Calculated properties

| Compound | System | Method | Remark | Result |
|---|---|---|---|---|
| low-density amorphous structure of InGaZnO₄ at 5.53 grams per cubic centimetre | O atom (bonded to 1 In and 2 Ga at 1.81 to 2.15 Å), defect-free, melt-quenched sample 5 | HSE06 on r²SCAN geometries | such values missed their lab check; a learned potential made the glass | NQCC C_Q for ¹⁷O 5.92 MHz |
| aluminum at the Σ3 (112)[1-10] symmetric tilt grain boundary in fcc rhodium | preferred segregation site, areal solute density 1/0.71 nm⁻² | DFT (r2SCAN) | - | d_min(Al-Rh) at the Al solute 2.57 angstrom; Bader charge of the Al solute 2.12 e; volume of the Voronoi polyhedron around the Al solute 13.6 Å^3 |
| N₂O/C54-TiSi₂(001) adsorption system with a bare substrate | molecular adsorbate, areal density 0.64 nm⁻² | rev-vdW-DF2 | not checked against measurements; the thin slab distorts; the surface is metastable, as it has a lower form; at best metastable, as a reacted form is lower in r2SCAN+rVV10 | adsorption energy (negative if bound) -2.75 eV |
| amorphous SiO₂ surface with an OH density of 4.1 nm⁻² | reaction O-H* + SiH2(NEt2)2 → O-SiH2(NEt2)* + HNEt2 (SiH2(NEt2)2 = bis(diethylamino)silane), surface cell area 1.45 nm², p = 10 Pa | transition-state theory on ωB97M-V//r²SCAN+rVV10 | r2SCAN+rVV10 missed its lab check on sticking probabilities; one patch of a glass that a learned potential made; the reference surface relaxed to a lower form; the slab has a lower form | Arrhenius activation energy Ea with the adsorbed state as initial state, T = 250 °C 0.35 eV; log10 k_fwd (k_fwd in s⁻¹, adsorbed reactant) at 250 °C 8.1; log10(k_−1/s⁻¹) for the reverse step at 250 °C 4.4; log10 of the reactive sticking coefficient at 250 °C -1.2 |